HSE06 on r2SCAN geometries gives an O atom (bonded to 4 In; 3.65 Å from the defect) at an O vacancy (charge 0; the missing O was bonded to 4 In; nearest metals In at 1.7 Å, In at 2.2 Å, In at 2.3 Å, In at 2.6 Å and In at 3.8 Å) in amorphous In2O3 (remark: such values missed their lab check; a learned potential made the glass; it may ionize in a larger cell; includes a lasting rearrangement of the glass) a quadrupole coupling C_Q of ¹⁷O of 2.89 MHz.

r²SCAN gives W diffusion by exchange with a vacancy in Ru-Al compound Ru2Al3 [No. 139] (substituting for Ru, as a complex with a vacant Ru site) a Bader charge of W (in the lowest state) of -1.66 e, a magnetic moment of W (in the lowest state) of 0.24 μB, a relaxation volume (in the lowest state) of 3.9 Å³, a shortest W-Ru distance (in the lowest state) of 2.46 Å and a shortest W-Al distance (in the lowest state) of 2.64 Å.